Simulation summary

## Sr2BaBN3 [P4/mmm]
LDA results
volume: 18 Å³ per atom